First-principles data

At the PBE level, Ga4Al3P7 (gallium aluminum phosphide) in R3m, #160 ((0001) in-plane biaxial strain of +2%, no out-of-plane cell relaxation) shows a strain energy Es of 9.615 meV per atom and an average in-plane stress (tensile positive) of 3.689 GPa.
According to r2SCAN, MoWCO in P3m1, #156 has a computed band gap of 0.0 eV.
At the PBEsol level, LuNi5 intermetallic in P6/mmm, #191 ((11-20) biaxial strain, ε = -2.4%) shows an average DOS within approximately ±0.2 eV of the Fermi level of 1.094 states/eV per atom, a spin polarization near the Fermi level of -10.20 %, a maximum local spin moment of 0.268 Bohr magnetons, a strain energy Es of 15.75 meV per atom and an average in-plane stress (tensile positive) of -8.174 GPa.
According to PBEsol, InGaAlN3 (indium gallium aluminum nitride) in P3m1, #156 has a lattice parameter a of 3.266 Å, a c of 16.06 Å, a ρ of 5.676 g/cc and an average distance from each atom to its closest neighbor of 1.963 Å.
At the PBE level, chromium(II) orthosilicate in Fddd, #70 (+3% axial strain along [001] at fixed cross-section) shows a maximum local spin moment of 2.791 Bohr magnetons, a strain energy Es of 10.09 meV per atom and an applied uniaxial stress (σ > 0 for tension) of 9.450 GPa.
At the revPBE level, Ti3Zn intermetallic in Pm-3m, #221 (at the lattice parameters of Ti3Ag) shows a Fermi-level density of states of 1.207 states/eV per atom and an average vF of 1.638 10⁵ m/s.
According to PBE+D3(BJ), Sn3C2Ge in P3m1, #156 has an average DOS within approximately ±0.2 eV of the Fermi level of 0.186 states/eV per atom.
At the PET-MAD-S 1.6+D3(BJ) (machine-learned potential) level, Al2SeS in P-6m2, #187 shows a heat of formation of -0.9 eV per atom.
At the PBE level, Ge2SSe in R-3m, #166 (remark: doubtful: it includes the strain energy of another functional's geometry) shows a heat of formation of -0.2 eV per atom.
At the PBEsol level, TiPtAl2 intermetallic in Fm-3m, #225 (P = 4.5 GPa) (remark: doubtful) shows a maximum local spin moment of 1.147 Bohr magnetons.
At the PBE level, Zn2SeTe in P3m1, #156 shows a bulk elastic modulus of 49 GPa.
At the LDA level, HfZrTi2Si8 (hafnium zirconium titanium silicide) in Amm2, #38 (remark: doubtful: it includes the strain energy of another functional's geometry) shows a heat of formation of -0.7 eV per atom.
According to GFN1-xTB (tight binding), a two-dimensional (2D) nanosheet of NbMoS4 (niobium molybdenum sulfide) (uniaxial strain of -0.75% in the sheet plane, transverse to the shortest primitive vector) has an average DOS within approximately ±0.2 eV of the Fermi level of 0.823 states/eV per atom, a strain energy Es of 0.318 meV per atom and a uniaxial stress (tension positive) of -0.517 N/m.
According to PET-OMat-S (machine-learned potential), MoAg in P4/mmm (+2.4% biaxial strain in the (001) plane) has a volume per atom of 17 Å³/atom.
According to SevenNet-l3i5 (machine-learned potential), Mg14AgSb (magnesium silver antimonide) in P-6m2, #187 (-2% uniaxial deformation along [0001]) has a strain energy Es of 0.786 meV per atom and an applied uniaxial stress (σ > 0 for tension) of -0.542 GPa.
According to PBE, a two-dimensional (2D) nanosheet of tin selenide (biaxially strained in plane by +2.4%) has an E_vac − E_CBM of 3.5 eV.
According to MACE-MPA-0 (machine-learned potential), calcium metaplumbate in Pm-3m, #221 has a heat of formation of -1.6 eV per atom.
According to PBE, Sr2BiNbO6 (strontium bismuth niobium oxide) in P4/mmm, #123 (P = 20 GPa) has a volume per atom of 14 Å³/atom.
At the PBEsol level, PtNiSi (platinum nickel silicide) in F-43m, #216 shows a lowest zone-center optical phonon frequency (negative if imaginary) of 191.4 cm⁻¹.
At the PET-OMAD-S+D3(BJ) (machine-learned potential) level, ScNbP2Br2 in Pm, #6 shows a heat of formation of -0.9 eV per atom.
According to PET-OMat-S (machine-learned potential), TaNbMo2Al12 in Pmmm (-3% biaxial strain in the (001) plane) has a strain energy Es of 26.15 meV per atom and an average in-plane stress (tensile positive) of -9.379 GPa.
At the PBEsol level, TaSbO5 in P2/m, #10 shows a lowest zone-center optical phonon frequency (negative if imaginary) of -83.86 cm⁻¹.
At the SevenNet-l3i5 (machine-learned potential) level, VRuO3 in R3c (remark: doubtful: it relaxed to a cell whose proportions differ from the given one's by over 8%) shows a lowest zone-center optical phonon frequency (negative if imaginary) of 58.33 cm⁻¹.
According to GW (G₀W₀@PBE), HfZrGe2O8 in C2/m, #12 has a computed direct band gap of 2.951 eV.